DFT results

A tungsten interstitial in m-hafnia (net spin 1 μB at charge +3 and 0 μB at charge +2) was studied in r2SCAN (remark: the host also self-traps holes; such values missed their lab check), where its emission width at 0 K (hole capture at charge +2) equals 0.46 eV. Within HSE06, a complex of substitutional bismuth and substitutional tellurium in silicon (net spin 0 μB at charge +1 and 1 μB at charge 0) (remark: it has rearranged away from the named sites; depends on the cell's size; such values missed their lab check) is found to have an emission width at 0 K (hole capture at charge 0) of 0.07 eV. Within DD-r2SCAN, substitutional carbon on the aluminum site in aluminum nitride (net spin 1 μB at charge -2 and 0 μB at charge -3, in a metastable form at charge -2) (remark: one charge is never the lowest (negative U); such values missed their lab check) is found to have an emission width at 0 K (hole capture at charge -3) of 0.62 eV. A vacancy of C next to interstitial H in 4H-SiC in P63mc (on the quasi-cubic site of C, net spin 0 μB at charge +1 and 1 μB at charge 0) was studied in r2SCAN (remark: such values missed their lab check), where its emission width at 0 K (electron capture at charge +1) equals 0.37 eV and its emission width at 0 K (hole capture at charge 0) equals 0.39 eV. A complex of a nitrogen-site vacancy and a hydrogen interstitial in β-silicon nitride (on the N site with 3 Si neighbours at a mean 1.73 Å, net spin 1 μB at charge +1 and 0 μB at charge 0, in a metastable form at charge 0) was studied in HISS (remark: one charge is never the lowest (negative U); a lower electronic state was found; such values missed their lab check), where its emission width at 0 K (electron capture at charge +1) equals 0.64 eV. Within DD-r2SCAN, a complex of substitutional hafnium on the aluminum site and a hydrogen interstitial in alpha-aluminum oxide in R3̄c (net spin 0 μB at charge +2 and 1 μB at charge +1, in a metastable form at charge +1) (remark: one charge is never the lowest (negative U); the pair isn't bound at some charges; such values missed their lab check) is found to have an emission width at 0 K (electron capture at charge +2) of 0.74 eV and an emission width at 0 K (hole capture at charge +1) of 0.72 eV.